| Formula | System | Functional | Remark | Result |
|---|---|---|---|---|
| gaseous AcOnBu | name: butyl acetate | PBE0-D3(BJ)//ωB97X-D3(BJ) | not checked against measurements; the ion is at best metastable | adiabatic electron affinity EA_ad (anion fragments into a weakly bound complex) -0.20 eV |
| gaseous Hf(MeCp)2(OMe) | name: methoxobis(methylcyclopentadienyl)hafnium | ωB97M-V//ωB97X-D3(BJ) | not checked against measurements; more diffuse functions might bind the anion more | adiabatic electron affinity 0.01 eV; anion vertical electron detachment energy (VEDE) 0.14 eV |
| gaseous SiMeF2 | name: difluoro(methyl)silicon | B2GP-PLYP-D3(BJ)//ωB97X-D3(BJ) | - | adiabatic electron affinity 1.51 eV |
| gaseous SnH2Et2 | name: diethyldihydridotin | r2SCAN-D4//ωB97X-D3(BJ) | not checked against measurements; the ion is at best metastable | adiabatic electron affinity -0.43 eV; anion vertical electron detachment energy (VEDE) 0.99 eV |
| gaseous IrCp(CO)(PH3) | name: carbonyl(cyclopentadienyl)(phosphine)iridium | r2SCAN-D4//ωB97X-D3(BJ) | not checked against measurements; the ion is at best metastable; a dipole-bound anion wouldn't show in this basis | adiabatic electron affinity 0.13 eV |
| gaseous CrI | name: chromium monoiodide | PBE0-D3(BJ)//ωB97X-D3(BJ) | not checked against measurements; a ground state's spin is unsure | adiabatic electron affinity 1.38 eV |
| gaseous CF3SO3H | name: trifluoromethanesulfonic acid | ωB97M-V//ωB97X-D3(BJ) | not checked against measurements | adiabatic electron affinity EA_ad (anion fragments into a weakly bound complex) 1.68 eV; vertical detachment energy (VDE) of the anion as a loosely bound fragment complex 5.20 eV |
| gaseous CHF2OCH3 | name: difluoromethyl methyl ether | ωB97M-V//ωB97X-D3(BJ) | not checked against measurements; the ion is at best metastable | adiabatic electron affinity EA_ad (anion fragments into a weakly bound complex) -0.06 eV |
| gaseous Ni(CO)2(NCMe) | name: (acetonitrile)dicarbonylnickel | ωB97M-V//ωB97X-D3(BJ) | not checked against measurements | adiabatic electron affinity 0.07 eV; anion vertical electron detachment energy (VEDE) 1.03 eV |
| gaseous C4F10 | name: decafluorobutane | PBE0-D3(BJ)//ωB97X-D3(BJ) | not checked against measurements | adiabatic electron affinity (anion strongly elongated) 0.07 eV; vertical detachment energy of the anion (strongly elongated geometry) 3.17 eV |
| gaseous Si(vinyl)F3 | name: trifluoro(vinyl)silane | PBE0-D3(BJ)//ωB97X-D3(BJ) | not checked against measurements; the ion is at best metastable; a dipole-bound anion wouldn't show in this basis | adiabatic electron affinity 0.02 eV |
| gaseous MnCp2 | name: bis(cyclopentadienyl)manganese | B2GP-PLYP-D3(BJ)//ωB97X-D3(BJ) | not checked against measurements; the double hybrid and the other functionals disagree; a ground state's spin is unsure | adiabatic electron affinity 1.32 eV |
| gaseous TiCpH | name: (cyclopentadienyl)hydridotitanium | ωB97M-V//ωB97X-D3(BJ) | not checked against measurements; a ground state's spin is unsure; more diffuse functions might bind the anion more | adiabatic electron affinity 0.18 eV; anion vertical electron detachment energy (VEDE) 0.18 eV |
| gaseous GeMe2(OiPr) | name: isopropoxodimethylgermanium | ωB97M-V//ωB97X-D3(BJ) | not checked against measurements | adiabatic electron affinity 1.61 eV |
| gaseous IrI | name: iridium monoiodide | B2GP-PLYP-D3(BJ)//ωB97X-D3(BJ) | not checked against measurements; a ground state's spin is unsure | adiabatic electron affinity 1.94 eV |
| gaseous AuCl(PH3) | name: chloro(phosphine)gold | r2SCAN-D4//ωB97X-D3(BJ) | not checked against measurements; the ion may have a lower form | adiabatic electron affinity 0.45 eV; anion vertical electron detachment energy (VEDE) 1.59 eV |
| gaseous WO(NEtMe)2 | name: bis(ethylmethylamido)oxotungsten | ωB97M-V//ωB97X-D3(BJ) | not checked against measurements | adiabatic electron affinity 0.33 eV |
| gaseous W(CO)2(NO) | name: dicarbonyl(nitrosyl)tungsten | ωB97M-V//ωB97X-D3(BJ) | not checked against measurements; a ground state's spin is unsure; spin-contaminated | adiabatic electron affinity 1.83 eV; anion vertical electron detachment energy (VEDE) 2.21 eV |
| gaseous Ga(Me-amd) | name: (N,N'-dimethylacetamidinato)gallium | B2GP-PLYP-D3(BJ)//ωB97X-D3(BJ) | not checked against measurements; the ion is at best metastable; a dipole-bound anion wouldn't show in this basis | adiabatic electron affinity including structural rearrangement of the anion -0.24 eV |
| gaseous BO2 | name: boron dioxide | PBE0-D3(BJ)//ωB97X-D3(BJ) | this method's mean absolute error is over its lab check's limit | adiabatic electron affinity 4.17 eV |
| gaseous CH3CHCF3 | - | ωB97M-V//ωB97X-D3(BJ) | not checked against measurements | adiabatic electron affinity 1.16 eV |
| gaseous Li(OAc) | name: (acetato)lithium | B2GP-PLYP-D3(BJ)//ωB97X-D3(BJ) | not checked against measurements; more diffuse functions might bind the anion more | adiabatic electron affinity 0.14 eV; anion vertical electron detachment energy (VEDE) 0.16 eV |
| gaseous OSiMe3 | name: trimethylsiloxyl radical | CCSD(T)//ωB97X-D3(BJ) | - | adiabatic electron affinity 3.05 eV |
| gaseous Ph | name: phenyl radical | r2SCAN-D4//ωB97X-D3(BJ) | this method's mean absolute error is over its lab check's limit | adiabatic electron affinity 0.85 eV |